compound & symmetry & case & functional & surface energy [J m⁻²] \\
\hline
orthorhombic Cs$_{2}$CrO$_{4}$ (cesium chromium oxide) & Cmc2$_{1}$ & (100) surface, nonmagnetic calculation & DFT-r2SCAN & 0.25 \\